Computed values

tetragonal YPd2Sn2 (#139) was studied in DFT-PBEsol, where its electronic DOS in a window of about ±0.2 eV centered on the Fermi energy equals 0.523 states/eV per atom.
Within r2SCAN+SOC, rhombohedral Hf2NbMo3 (#166) is found to have a calculated energy gap of 0.00 eV.
monoclinic Sr4NbSb3O14 (#8) (biaxially strained by -1% in the (001) plane) was studied in DFT-HSE06, where its calculated lowest direct bandgap equals 2.472 eV.
Within rVV10, Sr3Bi2Se4Te2 (R-3m) (on the lattice of Sr3Bi2S4Te2) is found to have an elastic modulus C33 of 81.01 GPa, an elastic modulus C44 of 44.64 GPa and a Poisson's ratio (Hill) of 0.286.
tetragonal FePt2Ga (#139) (-1% [001] uniaxial strain) was studied in DFT-PBEsol, where its ⟨ε⊥⟩ equals 0.359 %.
cubic carbon dioxide (#225) was studied in SevenNet-l3i5 (machine-learned potential), where its heat of formation equals 2.07 eV per atom.
orthorhombic InGa4AlN6 (#25) was studied in r2SCAN+D3(BJ), where its mh* (harmonic average over directions) equals 0.476 m0.
tetragonal LaRu2Zn2C (#123) was studied in HSE12 (remark: without LO-TO splitting), where its highest phonon wavenumber at q = 0 (without LO–TO splitting) equals 459 cm-1.
Within MS-B86bl, hexagonal ZrRuSi (#189) (sheared by +3.6% between the [1-100] and [0001] axes) is found to have a reflectance at 589 nm of 54.91 %, a real part of the complex refractive index at 589 nm of 4.325, an extinction coefficient k at 589 nm of 3.165, a real part of the complex refractive index at 193 nm of 1.893 and an extinction coefficient k at 193 nm of 1.788.
orthorhombic SrPb4Se4S (#71) (biaxially strained by -3% in the (100) plane, cell otherwise fixed) was studied in DFT-HSE06, where its calculated energy gap equals 1.10 eV.
Within r2SCAN+D3(BJ), 4Hb-tantalum(IV) sulfide (#194) (biaxially strained by +1.5% in the (0001) plane, cell otherwise fixed) is found to have an electronic DOS in a window of about ±0.4 eV centered on the Fermi energy of 0.530 states/eV per atom, an energy relative to the unstrained structure of 6.649 meV atom⁻¹ and an average of the two in-plane principal stresses (tension taken as positive) of 3.644 GPa.
Within DFT-PBEsol, orthorhombic MoReS2Te2 (#44) (biaxially strained by +1.6% in the (001) plane) is found to have a mean atomic volume of 21.5 Å³/atom.
CsTmS2 (R-3m) (+2% biaxial strain in the (0001) plane) was studied in r2SCANh, where its magnetic moment per atom equals 0.50 Bohr magnetons per atom.
Within DFT-PBEsol, Nb3W2Mo3 (Immm) (-2% biaxial strain in the (001) plane) is found to have a mean atomic volume of 15.8 Å³/atom.
CuZr (Cm) was studied in DFT-r2SCAN, where its shortest Zr nearest-neighbour distance equals 2.664 Å and its maximum distance from Zr to its first-shell neighbors equals 3.340 Å.
trigonal CaPb2Te3 (#164) was studied in GLLB-SC, where its electron effective mass equals 0.21 m0.
Within DFT-PBEsol, Y2NOCl (P3m1) (remark: without LO-TO splitting) is found to have a highest phonon wavenumber at q = 0 (without LO–TO splitting) of 553 cm-1.
orthorhombic PbHg2S2Se (#36) was studied in SOGGA11, where its calculated lowest direct bandgap equals 1.740 eV.
Mn2AgAl3 (P4/mmm) (-4.5% uniaxial strain along [001]) was studied in PBEsol+DMFT, where its calculated energy gap equals 0.00 eV.
C5H5N3Te (P-1) was studied in rVV10, where its electron effective mass equals 1.29 m0.
tetragonal BaCa2NP (#123) was studied in HSE12s, where its calculated lowest direct bandgap equals 0.508 eV.
Co2PdPt4 (I4mm) was studied in rMS-RPBEl, where its electronic DOS in a window of about ±0.2 eV centered on the Fermi energy equals 1.122 states/eV per atom, its spin polarization ratio near the Fermi energy equals -26.97 % and its highest spin magnetic moment among all atomic sites equals 2.103 Bohr magnetons.
Within r2SCAN+D3(BJ), monoclinic Nb2ReS6 (#8) is found to have a calculated energy gap of 0.00 eV.
tetragonal UNi2Ge2 (#139) (biaxially strained by +3% in the (100) plane) was studied in DFT-PBEsol, where its magnetic moment per atom equals 0.00 Bohr magnetons per atom.